{"formula": "K2AlF6", "sg": "P-3m1", "case": "(11-20) surface, 11.2 Å film", "xc": "HISS", "remark": "doubtful: a missing or small moment may come from starting with too little spin, or none", "calculated E_g [eV]": 0.00}
{"formula": "HfSnGeSiO8", "sg": "Imm2", "xc": "LAK", "calculated E_g [eV]": 3.28}
{"formula": "FrPbSb", "sg": "C2/m", "xc": "HISS", "calculated E_g [eV]": 0.00}
{"formula": "Sc6N5", "sg": "C2/m", "xc": "DFT-r2SCAN", "calculated E_g [eV]": 0.00}